Simulation summary

r2SCAN run on Au3Zn7 in C2/m finished: C_abs/V of a small sphere in water (400–700 nm) = 11 μm²/μm³, C_abs/V of a small sphere in water (700–1350 nm) = 1.8 μm²/μm³